DFT results

Q: What does r2SCAN give for ZrSiO$_{4}$ (Pmmm, orthorhombic)?
A: The formation energy is -2.98 eV/atom.
As measured, ZrSiO4 (phase not stated) has a formation enthalpy of -484 kcal/mol, or -3.5 eV/atom (298 K).

Task: estimate the HISS result for C8H9NS (P-1).
Answer: calculated band gap 3.64 eV

Q: What does LAK give for TaNb$_{2}$Cr$_{4}$Mo (Pmmm, orthorhombic)?
A: The density of states within about 0.2 eV of the Fermi level is 0.630 states/eV per atom.

Q: What does HSE06 give for Sn$_{2}$GeSeTe$_{2}$ (P3m1, trigonal) (-3% biaxial strain in the (0001) plane, other dimensions held) (remark: doubtful: the gap is so narrow that the bands may be crossed or inverted)?
A: The calculated band gap is 0.10 eV.

Task: estimate the PBEsol result for Y4Ag3In (P4/mmm).
Answer: volume 23.6 Å³/atom

Q: What does HSE06 give for KClF6 (R-3m) (+0.8% biaxial strain in the (11-20) plane)?
A: The calculated smallest direct gap is 4.554 eV, the energy relative to the unstrained cell is -0.103 meV/atom and the mean in-plane stress, positive in tension is 0.216 GPa.

Task: estimate the PET-OMat-S (machine-learned potential) result for Hf$_{2}$Si (I4/mcm, tetragonal) (+3% uniaxial strain along [100]).
Answer: energy relative to the unstrained cell 9.451 meV/atom and uniaxial stress, positive in tension 5.524 GPa

Task: estimate the PBEsol result for Be3ZnSTe3 (R3m).
Answer: shear modulus (Hill average) 38.48 GPa, Young's modulus (Hill average) 96.09 GPa, elastic constant C11 120.3 GPa, elastic constant C12 36.55 GPa and elastic constant C13 33.02 GPa

Task: estimate the r²SCAN+D3(BJ) result for C$_{18}$H$_{10}$Se$_{2}$ (P2$_{1}$/c, monoclinic) (remark: without LO-TO splitting).
Answer: highest zone-center phonon 3203 cm-1

Q: What does HSE06 give for MgPd$_{2}$Ag (Fm-3m, cubic) (remark: without LO-TO splitting)?
A: The highest zone-center phonon is 235 cm-1.

Task: estimate the Stillinger-Weber (force field) result for wurtzite CdSe (+6.75% shear strain between [11-20] and [0001]).
Answer: energy relative to the unstrained cell 11.33 meV/atom and shear stress 1.933 GPa

Q: What does PET-OMat-S (machine-learned potential) give for Cd2HgZnSeTe3 (Pmm2)?
A: The formation energy is -0.41 eV/atom.

Q: What does v2-sregTM give for BaPdSiGe2 (I4mm)?
A: The density of states within about 0.2 eV of the Fermi level is 0.396 states/eV per atom.

Task: estimate the HSE06 result for Zr$_{4}$Au$_{4}$AlGa$_{3}$ (P-43m, cubic) (+3% uniaxial strain along [001]).
Answer: calculated smallest direct gap 0.816 eV, median energy of the optical transitions 3.069 eV, energy relative to the unstrained cell 6.365 meV/atom and uniaxial stress, positive in tension 3.295 GPa

Q: What does BEEF-vdW give for Na2CuBr4 (Cmmm)?
A: The formation energy is -1.16 eV/atom.

Task: estimate the vdW-DF result for ZnTiCl$_{6}$ (Fm-3m, cubic).
Answer: bulk modulus 35 GPa

Task: estimate the r2SCAN result for Lu$_{2}$CN$_{2}$O$_{2}$ (P-3m1, trigonal).
Answer: elastic constant C13 98.01 GPa, elastic constant C33 275.8 GPa, elastic constant C44 10.77 GPa and Poisson's ratio (Hill average) 0.401

Q: What does SOGGA give for Ba$_{4}$Cu$_{2}$S$_{5}$O (C2/m, monoclinic) (remark: doubtful)?
A: The hole mass (harmonic mean over directions) is 0.225 m_e.

Task: estimate the rVV10 result for WSnTe$_{4}$ (Cm, monoclinic).
Answer: formation energy 0.16 eV/atom

Q: What does r²SCAN+rVV10 give for HgSc2Zr (P4/mmm)?
A: The density of states within about 0.2 eV of the Fermi level is 0.918 states/eV per atom and the mean Fermi velocity is 2.659 10⁵ m/s.

Task: estimate the HSE06 result for AuCuZn$_{2}$ (Pmmn, orthorhombic) (-2.4% biaxial strain in the (001) plane).
Answer: calculated band gap 0.00 eV

Q: What does MACE-MPA-0 (machine-learned potential) give for CaMg$_{2}$P$_{2}$ (I4/mmm, tetragonal)?
A: The formation energy is -0.74 eV/atom.

Task: estimate the SevenNet-l3i5 (machine-learned potential) result for BaCa$_{3}$S$_{4}$ (P4/mmm, tetragonal).
Answer: lowest optical phonon at the zone centre (negative if imaginary) 55.92 cm⁻¹

Q: What does GFN1-xTB (tight binding) give for Ge6Si5C3 (Cm) (+1% uniaxial strain along [001])?
A: The density of states within about 0.4 eV of the Fermi level is 0.092 states/eV per atom.